[DFT (PBEsol)] LaIrSbO6 (space group P312), neutral F interstitial, 27-atom cell, from the pure elements: formation energy = -1.40 eV
[r²SCAN+SOC] IrPtSi (iridium platinum silicide) (space group No. 216), substitutional Ge on the Si site, 1 out of 8: density of states within about 0.4 eV of the Fermi level = 0.331 states/eV per atom
[DFT (r2SCAN)] intermetallic Rh2Cu3Ni3Pd4 (space group No. 139): magnetic moment = 0.43 μB/atom
[DFT (PBEsol)] (100) EuFCl surface (space group No. 129), d_slab = 8.0 Å: electron affinity = 1.68 eV
[PET-OMAD-S (machine-learned potential)] HfAuAg (space group P4/nmm), (100) surface, 10.3 Å film: surface energy = 1.75 J/m2
[optB88-vdW] Nb3S4 (niobium sulfide) (space group No. 176), substitutional Ag on the Nb site, 1 out of 12 (remark: doubtful: it includes the strain energy of another functional's geometry): substitution energy = 3.04 eV
[DFT (PBEsol)] intermetallic Ba2SrMg (space group No. 99): density of states within about 0.4 eV of the Fermi level = 1.353 states/eV per atom
[DFT (r2SCAN)] GaAlAs2 (gallium aluminum arsenide) (space group No. 44), (100) slab, d_slab = 9.3 Å: ionization potential = 4.90 eV
[DFT (r2SCAN)] NaCuC2 (sodium copper carbide) (space group No. 123), (110) slab, d_slab = 7.9 Å: electron affinity = 3.76 eV
[OFR2] CsRbOsO4 (space group I-4): calculated band gap = 1.50 eV
[PBEsol+D3] AgSn4Se5 (space group I4/m), (110) surface, 6.5 Å film: density of states within about 0.2 eV of the Fermi level = 0.392 states/eV per atom
[sX-LDA] SrO3 (space group Aea2), (100) surface, 11.7 Å film: ionization potential = 5.57 eV
[r²SCAN+rVV10] (10-11) intermetallic Ir4Ni surface (space group No. 166), d_slab = 9.3 Å: work function = 5.29 eV
[DFT (PBEsol)] intermetallic TiTaWRu (space group No. 99), neutral vacant W site, 32-atom host supercell: density of states within about 0.4 eV of the Fermi level = 0.675 states/eV per atom
[DFT (r2SCAN)] Al2SiO5 (space group No. 58), substitutional In on the Al site (6-fold site), 1 out of 8: substitution energy = 4.44 eV
[vdW-DF] InGa2P2Sb (space group Cm), (010) surface, 6.2 Å film (remark: doubtful: it includes the strain energy of another functional's geometry): surface energy = 0.60 J/m2
[hybrid DFT (HSE06)] Cd3S2Se (space group No. 9): calculated band gap = 1.96 eV
[DFT (r2SCAN)] WMoO4 (tungsten molybdenum oxide) (space group No. 12), substitutional Sb on the Mo site, 1 out of 6: density of states within about 0.4 eV of the Fermi level = 0.302 states/eV per atom
[hybrid DFT (HSE06)] K2HfTaO6 (potassium hafnium tantalum oxide) (space group No. 225), neutral vacant Hf site, 40-atom host supercell: density of states within about 0.4 eV of the Fermi level = 0.590 states/eV per atom
[DFT (r2SCAN)] TaWMo2C4 (tantalum tungsten molybdenum carbide) (space group No. 156), (11-20) slab, d_slab = 5.8 Å: mean distance to the nearest neighbour = 2.082 Å, distance between the film's outermost nuclei = 4.391 Å, shortest distance between two atoms = 2.010 Å
[DFT (r2SCAN)] Ta5CN4 (space group No. 187), substitutional W on the Ta site (site 3 of 3), x_W = 20%: lattice constant a = 2.945 Å, lattice constant c = 14.35 Å, mean distance from the doped site to its 6 nearest neighbours = 2.188 Å, change in volume per atom = -1.083 %
[DFT (PBEsol)] Zr3Co2PtAl3 (space group P-62m): formation energy = -0.73 eV/atom
[DFT (PBEsol)] intermetallic MgZr4Cu (space group No. 123): elastic constant C33 = 110.9 GPa, elastic constant C44 = 56.22 GPa, Poisson's ratio (Hill average) = 0.304, longitudinal speed of sound in a polycrystal = 4.666 km/s, transverse speed of sound in a polycrystal = 2.473 km/s, elastic Debye temperature = 300.6 K
[r²SCAN+D3(BJ)-ATM] stannite-type Cu2ZnSiTe4, substitutional vanadium on the Zn site, 1 out of 5: substitution energy = 0.96 eV
[r²SCAN+SOC] Sc4AsSbBi2 (space group P2/m), Te substituting for Sb, 1 in 4 (remark: doubtful: it includes the strain energy of another functional's geometry): substitution energy = -0.56 eV
[DFT (PBEsol)] intermetallic Ta3Nb3Pt2 (space group No. 155): volume = 16.9 Å³/atom
[DFT (PBEsol)] intermetallic TiNbAl6 (space group No. 12): volume = 15.6 Å³/atom
[DFT (r2SCAN)] LiLa2TaO6 (lithium lanthanum tantalum oxide) (space group No. 148), (11-20) slab, d_slab = 11.3 Å (remark: doubtful: the cells may differ in a second way, such as a distortion that only some of them made, so their differences needn't come from the stated change): electron affinity = 2.46 eV
[OFR2] intermetallic Ga8Sn (space group No. 139): density of states within about 0.2 eV of the Fermi level = 0.382 states/eV per atom
[SOGGA] (11-20) intermetallic NiCuAl2 surface (space group No. 160), d_slab = 5.5 Å (remark: doubtful: it includes the strain energy of another functional's geometry): surface energy = 1.65 J/m2
[DFT (r2SCAN)] intermetallic Co2AgZn9 (space group No. 123): lattice constant a = 3.755 Å, lattice constant c = 11.23 Å
[PBEsol+DMFT] vanadium aluminium carbide MAX phase (space group No. 194), substitutional Li on the Al site, 1 out of 8: largest lasting moment of a d shell in the paramagnet = 0.160 μB, largest instantaneous moment of a d shell = 1.792 μB